Si (space group Pm-3m); SCAN; near-Fermi-level density of states (DOS, window half-width ≈ 0.2 eV) 0.398 states/eV per atom; average vF 13.47 10⁵ m/s